{"formula": "rhombohedral Na₄LaNp₃Se₈", "sg": "R3̄m", "xc": "r2SCAN+rVV10", "net magnetization [μB/atom]": 0.75}
{"formula": "BaSrMg2Si2", "sg": "P4mm", "xc": "DFT (r2SCAN)", "remark": "metallic, and in good metals electrons carry most of the heat", "B/G": 1.40, "longitudinal wave speed cL [km/s]": 4.84, "shear sound velocity [km/s]": 2.93, "vm [km/s]": 3.24, "Debye temperature θD [K]": 321, "minimal lattice thermal conductivity (k_min) [W/mK]": 0.66}